DFT results

Q: What does HSE06 give for the hydrogen-fluorine pair (Hᵢ–F_O) in α-aluminum oxide (charge -1, spin 1/2, about C1 symmetry, nucleus: O with 4 Al at 1.79 to 2.06 Å, 1.88 Å from the atom with the most spin) (remark: this charge is never the stable one)?
A: The integrated p spin density inside the atomic PAW sphere is 0.056 electrons.

Q: What does HSE06 give for Sb on Si's site in β-Si3N4 (P63/m) (charge 0, spin 1/2, about Cs symmetry, nucleus: N with 3 Si at 1.75 Å, 2.92 Å from the atom with the most spin) (remark: this charge is never the stable one)?
A: The integrated p spin density inside the atomic PAW sphere is 0.018 electrons.

Task: estimate the HSE06 result for Al on Hf's site in monoclinic HfO2 (P21/c) (charge +1, spin 1, about C1 symmetry, nucleus: O with 1 Al at 1.99 Å and 3 Hf at 2.20 to 2.55 Å, 3.07 Å from the atom with the most spin) (remark: a lower, rearranged state exists).
Answer: integrated p spin density inside the atomic PAW sphere 0.074 electrons

Task: estimate the HSE06 result for a rhodium-on-gallium substitution (RhGa) in monoclinic IGZO (InGaZnO₄) (P2/m) (Ga and Zn ordered in rows, charge +1, spin 1/2, about Cs symmetry, nucleus: O with 1 Ga at 1.89 Å, 1 Rh at 1.93 Å and 1 Zn at 2.06 Å, 1.93 Å from the atom with the most spin, mean of 2 alike).
Answer: integrated p spin density inside the atomic PAW sphere 0.072 electrons

Task: estimate the HSE06 result for the vacancy-fluorine pair (VSi–FO) in α-quartz silicon dioxide (charge 0, spin 1/2, about C1 symmetry, nucleus: O with 2 Si at 1.61 to 1.62 Å, 2.52 Å from the atom with the most spin).
Answer: integrated p spin density inside the atomic PAW sphere 0.048 electrons

Task: estimate the HSE06 result for the hydrogen-hydrogen pair (Hᵢ–Hᵢ) in rutile titania (charge +1, spin 1/2, about C1 symmetry, nucleus: O with 3 Ti at 1.89 to 2.04 Å, 2.04 Å from the atom with the most spin) (remark: this charge is never the stable one).
Answer: integrated p spin density inside the atomic PAW sphere -0.008 electrons

Task: estimate the HSE06 result for the vacancy-carbon pair (VO–CO) in monoclinic HZO (HfZrO₄) (Pc) (polar orthorhombic phase, Hf and Zr in alternate (001) planes, charge -1, spin 1/2, on the O site with 1 Hf and 2 Zr at a mean 2.11 Å and the O site with 2 Hf and 2 Zr at a mean 2.19 Å, about C1 symmetry, nucleus: O with 2 Hf at 2.03 to 2.12 Å and 1 Zr at 2.17 Å, 3.19 Å from the atom with the most spin) (remark: this charge is never the stable one).
Answer: integrated p spin density inside the atomic PAW sphere 0.015 electrons